orthorhombic UFe2B6 (Immm, orthorhombic), V_Fe^× defect, periodic cell with 27 atoms; DFT (PBEsol); average displacement of first-nearest-neighbor atoms away from the defect site -0.033 angstrom; maximum change in position of a host atom 0.113 angstrom
Al$_2$TeSe$_4$ (No. 87); HSE06 hybrid DFT; calculated largest gap near E$_F$ 2.237 eV; calculated ε(lowest unoccupied) − ε(highest occupied) 2.237 eV
MnAlSi (No. 129), substitutional gallium on the aluminum site, substitution level 1/8; HSE06 hybrid DFT; N(E) within ~0.4 eV of E$_F$ 0.300 states/eV per atom; degree of spin polarisation around E$_F$ -33.65 %; net spin magnetic moment per cell 26.53 μB; highest spin magnetic moment among all atomic sites 3.614 μB
In$_2$MnZr$_2$S$_6$ (No. 12), substitutional zinc on the indium site, substitution level 1/6; DFT (PBEsol) (remark: not the ground state); calculated ε(lowest unoccupied) − ε(highest occupied) 0.000 eV
W2Pd (P4/nmm); HSE06 hybrid DFT; N(E) within ~0.4 eV of E$_F$ 0.656 states/eV per atom
BaMnP$_2$O$_7$ (No. 2); N12 (remark: doubtful: it includes the strain energy of another functional's geometry); formation enthalpy -2.41 eV/atom
BaRuPtO$_6$ (No. 149); DFT (PBEsol); formation enthalpy -1.32 eV/atom
Sc$_6$IrSb$_2$(10$\bar{1}$0) (No. 189), slab thickness = 19.8 Å; r²SCAN+SOC; vacuum work function 3.24 eV
TaMo$_8$ (No. 139); DFT (PBEsol); volume per atom 15.5 Å³ per atom
CaMnSb2 (P4/nmm); mBEEF (remark: not the ground state); calculated bandgap energy 0.00 eV
LaNbPO(100) (No. 129), slab thickness = 8.0 Å; HISS; vacuum work function 3.60 eV
NbWO4 (I41md), (110) surface, 7.3 Å film; r2SCAN meta-GGA; N(E) within ~0.2 eV of E$_F$ 0.185 states/eV per atom